Simulation summary

1. Be2Ti (P6/mmm): MS-B86bl density of electronic states g(E) within roughly 0.2 eV on either side of the Fermi level 0.631 states/eV per atom, average Fermi velocity 3.860 10⁵ m/s
2. LaAs$_2$O$_4$I (#123): r2SCAN density of electronic states g(E) within roughly 0.2 eV on either side of the Fermi level 0.061 states/eV per atom
3. MgPt$_2$Ni (#65), [010]–[100] shear strain: +6.75%: HSE06 density of electronic states g(E) within roughly 0.2 eV on either side of the Fermi level 0.281 states/eV per atom, DOS spin polarization near E$_F$ -25.23 %, maximum site-projected spin moment 1.412 μB, ΔE vs. the undeformed cell 15.22 meV per atom, shear stress 6.868 GPa
4. Ag$_2$SnSTe$_2$ (#156): SG4 density of electronic states g(E) within roughly 0.2 eV on either side of the Fermi level 0.591 states/eV per atom
5. RhPdCu$_6$ (#123): PBEsol (remark: doubtful) density of electronic states g(E) within roughly 0.2 eV on either side of the Fermi level 0.700 states/eV per atom
6. ZrTaC (#160): mBEEF density of electronic states g(E) within roughly 0.2 eV on either side of the Fermi level 0.614 states/eV per atom, average Fermi velocity 4.180 10⁵ m/s, Drude plasma energy ħω_p averaged over directions 4.649 eV, Drude ħω_p (ab-plane component) 4.333 eV, c-axis Drude plasma frequency 5.223 eV, ρ × λ (directional average) 10.84 10⁻¹⁶ Ω m²
7. V$_4$CoAg (#123), lattice parameters set to Ti$_4$CoAg values: PBEsol+SOC density of electronic states g(E) within roughly 0.2 eV on either side of the Fermi level 1.592 states/eV per atom, maximum site-projected spin moment 1.033 μB, maximum absolute m$_{orb}$ over all atomic sites 0.038 μB
8. TiCr5 (C2/m): PBEsol density of electronic states g(E) within roughly 0.2 eV on either side of the Fermi level 0.650 states/eV per atom, Voigt–Reuss–Hill shear modulus 93.82 GPa, isotropic Young's modulus in the Voigt–Reuss–Hill (VRH) scheme 249.2 GPa, Hill-averaged Poisson ratio 0.328, polycrystalline longitudinal sound velocity 7.124 km s⁻¹, polycrystalline transverse sound velocity 3.602 km s⁻¹
9. FeSi (#221), ε$_{biax}$ = +1% in the (110) plane: PBEsol (remark: doubtful: the average over energy may be far from the value at the Fermi level itself, and can even change the other way) density of electronic states g(E) within roughly 0.2 eV on either side of the Fermi level 0.352 states/eV per atom
10. Hf$_2$AgCu (#123): r2SCAN density of electronic states g(E) within roughly 0.2 eV on either side of the Fermi level 1.010 states/eV per atom, average Fermi velocity 4.216 10⁵ m/s, Drude plasma energy ħω_p averaged over directions 5.813 eV, Drude ħω_p (ab-plane component) 6.256 eV, c-axis Drude plasma frequency 4.806 eV, ρ × λ (directional average) 7.162 10⁻¹⁶ Ω m²
11. TaSe2 (R-3m): rVV10 density of electronic states g(E) within roughly 0.2 eV on either side of the Fermi level 0.579 states/eV per atom, average Fermi velocity 4.681 10⁵ m/s
12. Hf$_2$WRu (#123): LDA density of electronic states g(E) within roughly 0.2 eV on either side of the Fermi level 0.737 states/eV per atom, average Fermi velocity 5.651 10⁵ m/s
13. HfRh$_2$Zn (#123): HSEsol+SOC density of electronic states g(E) within roughly 0.2 eV on either side of the Fermi level 0.108 states/eV per atom
14. TiAg (Pmma): HSE03 density of electronic states g(E) within roughly 0.2 eV on either side of the Fermi level 0.637 states/eV per atom, DOS spin polarization near E$_F$ -7.63 %, maximum site-projected spin moment 1.270 μB
15. ScRh$_2$NiB (#123), ε$_{biax}$ = +3% in the (110) plane, all other strains zero: r2SCAN density of electronic states g(E) within roughly 0.2 eV on either side of the Fermi level 0.065 states/eV per atom, ΔE vs. the undeformed cell 30.86 meV per atom, half-trace of the in-plane stress tensor (compression negative) 11.83 GPa
16. ordered Sn$_{0.25}$Si$_{0.75}$ (#187), [0001] axis strained by +1%, remaining dimensions unchanged: LDA density of electronic states g(E) within roughly 0.2 eV on either side of the Fermi level 0.115 states/eV per atom